First-principles data

ωB97M-V/SMD//B3LYP-D4 run on third intermediate in the aqueous cleavage of the Si-O bond of Si(OSiH3)3-OH (a cluster model of SiO2) by water (helped by NH3), 3 further explicit waters, etchant at 1 mol/L, associative path; at this point: adduct (remark: a structure keeps a stray imaginary mode) finished: Si-O Wiberg bond order (bond to the leaving group) = 0.44, intrinsic atomic orbital charge on the central Si = 1.86 e, intrinsic atomic orbital charge on the leaving O = -0.75 e